| Compound | Space group | System | measured | Method | Remark | Result |
|---|---|---|---|---|---|---|
| NiPd3Au7 | Cm | - | - | r²SCAN | - | computed band-gap energy 0.0 eV |
| TaNb2C2 | R-3m | spin-unpolarized | - | r²SCAN | - | E_form -0.7 eV/atom |
| GeVF5 | C2/c | - | - | r²SCAN+U | - | ρ 3.68 g/cm^3; energy above the lowest-energy combination of other phases 35 meV atom⁻¹ |
| Ti8C(100) surface | Fm-3m | - | - | r²SCAN | - | surface energy σ 1.8 J m⁻² |
| Li2MgFeO4 | C222_1 | - | - | r²SCAN+U | - | computed band-gap energy 1.2 eV |
| Ti3Mn3N(110) surface | Fd-3m | - | - | r²SCAN | - | surface energy σ 2.3 J m⁻² |
| Mg4(BN2)(CN2)2F | P2_1/m | - | - | r²SCAN+rVV10 | - | G 24 GPa; Young's modulus 68 GPa |
| SrRu2Si | I4/mmm | - | - | r²SCAN | - | maximum magnetic moment on an individual atom 0.50 μB; saturation magnetic polarisation Js 0.16 T; magnitude of the spin polarization at the Fermi level 19 %; FM stabilisation energy against the most favourable competing order 16 meV per magnetic atom |
| LaV3O6 | P2_12_12_1 | - | - | r²SCAN+U | - | V/N 12 A^3/atom |
| WNi3P4 | C2/m | - | - | r²SCAN+rVV10 | - | ρ 7.83 g/cm^3; energy above the lowest-energy combination of other phases 32 meV atom⁻¹; cohesive energy 5.14 eV/atom; N(EF) 0.33 per eV per atom |
| LiMnPO4 | Pnma | - | - | r²SCAN+U | - | bulk modulus B 92 GPa |
| Ba2BeN2 | C2/m | - | - | HSE | - | computed minimum direct band gap 1.74 eV |
| Sc2Zr5O10Se2S | R3m | - | - | r²SCAN+rVV10 | - | net spin moment 0.0 Bohr magnetons per atom |
| Pt4Ge | I4/mmm | - | - | r²SCAN | - | net spin moment 0.0 Bohr magnetons per atom |
| CuPd2F6 | Pbca | - | - | r²SCAN | - | ρ 5.75 g/cm^3; energy above the lowest-energy combination of other phases 25 meV atom⁻¹; cohesive energy 3.46 eV/atom |
| NbVAsP | P21/m | - | - | r²SCAN | - | G 93 GPa; Young's modulus 224 GPa |
| NiTe3O8 | Ia-3 | (100) surface, no spin | - | r²SCAN+rVV10 | - | surface energy σ 0.9 J m⁻² |
| Co3Ir4Sb | P4/mmm | - | - | r²SCAN | - | ρ 16.09 g/cm^3; energy above the lowest-energy combination of other phases 160 meV atom⁻¹; cohesive energy 5.57 eV/atom; N(EF) 0.52 per eV per atom |
| ScFeAl | Imma | - | - | r²SCAN | - | G 66 GPa; Young's modulus 161 GPa |
| Ba6AuScHf2Ge2O18 | I4/mmm | - | - | r²SCAN | - | E_form -2.8 eV/atom |
| scheelite-type yttrium orthoarsenate | I4_1/a | - | - | a fit to the RPA's screening (on r²SCAN's bands) | - | inverse range of the dielectric screening 1.48 Å⁻¹ |
| chromium(VI) oxide | Ama2 | - | formation enthalpy -589.5 kJ/mol (orthorhombic, 298 K) | r²SCAN+rVV10 | - | E_form -1.7 eV/atom |
| CuAg2P | P-1 | - | - | r²SCAN+rVV10 | - | V/N 16 A^3/atom |
| Cs3Ba2SrBi3(111) surface | Amm2 | - | - | r²SCAN+rVV10 | may be polar | surface energy σ 0.4 J m⁻² |